DFT results

the reaction Rh(EtCp)(chd)* → Rh(cyclo[CH2CHCHCHCHCH])(EtCp)* + H* on Rh(211) precovered with 11.2 H per nm² (1.78 nm² cell, chd: 1,3-cyclohexadiene) was studied in r²SCAN+rVV10//rev-vdW-DF2 (remark: the same calculation in rev-vdW-DF2 missed its lab check on clean surfaces' barriers; the barrier may be far too high, as the path may not begin at the reactant's lowest pose; only an estimate, as no saddle converged; the slab's lower magnetic state isn't used; further bonds break past the saddle), where its activation barrier from the adsorbed reactant equals 0.95 eV and its energy of the transition state relative to the gas-phase reactant equals -2.63 eV.

the surface reaction HCOOH(ads) → CHOH(ads) + O(ads) on Mo(110) precovered with 2.3 ethylcyclopentadienyl groups per nm² (slab cell with a surface area of 1.75 nm²) was studied in optB88-vdW//rev-vdW-DF2 (remark: the same calculation in rev-vdW-DF2 missed its lab check on clean surfaces' barriers), where its activation barrier from the adsorbed reactant equals 0.61 eV and its reverse activation barrier from the separately adsorbed products equals 1.66 eV.

adsorbed Si3H8 splitting into adsorbed SiH3SiH2 and adsorbed SiH3 on the Si-terminated (111) facet of NiSi2, precovered with 1.7 PF3 nm⁻² (slab cell with a surface area of 1.15 nm²) was studied in RPBE//rev-vdW-DF2 (remark: only an estimate, as no saddle converged; the reactant is unbound in this method, so this means little), where its activation barrier from the adsorbed reactant equals 1.05 eV.

PF* → F* + P* on Al/Ru-terminated RuAl(110) was studied in optB88-vdW//rev-vdW-DF2 (remark: the same calculation in rev-vdW-DF2 missed its lab check), where its activation barrier from the adsorbed reactant equals 0.04 eV.

Within r²SCAN+rVV10//rev-vdW-DF2, the HCOOH* → CHOH* + O* step on the (0001) facet of Ru precovered with 1.3 COD per nm² (1.59 nm² cell, cod: 1,5-cyclooctadiene) (remark: the same calculation in rev-vdW-DF2 missed its lab check on clean surfaces' barriers) is found to have an activation barrier from the adsorbed reactant of 0.64 eV.

SiH4* ⟶ SiH3* + H* on a 15.8 nm⁻² Si-precovered, Si-terminated PtSi(011) surface (b < a < c) (slab cell with a surface area of 1.58 nm²) was studied in r²SCAN+rVV10//rev-vdW-DF2 (remark: the same calculation in rev-vdW-DF2 missed its lab check on clean surfaces' barriers; the search may have missed a lower arrangement of the layer), where its activation barrier from the adsorbed reactant equals 0.53 eV, its energy of the transition state relative to the gas-phase reactant equals 0.27 eV and its energy of the transition state less that on the clean surface, both relative to the gas equals 0.21 eV.

Within RPBE//rev-vdW-DF2, the reaction Ir(C2H4)(acac)* → Ir(acac)* + C2H4* on Ir(100) (acac: acetylacetonate) is found to have an activation barrier from the adsorbed reactant of 1.46 eV.

the dissociation of adsorbed SiH2F into adsorbed SiHF and H on Ni/Si-terminated NiSi(010) (b < a < c setting) was studied in r²SCAN+rVV10//rev-vdW-DF2 (remark: the same calculation in rev-vdW-DF2 missed its lab check; a bond is so stretched that an adsorbate may be little more than its pieces; the saddle has no imaginary mode on a rigid slab; the barrier may be too low, as DFT didn't follow the whole path), where its activation barrier from the adsorbed reactant equals 0.22 eV.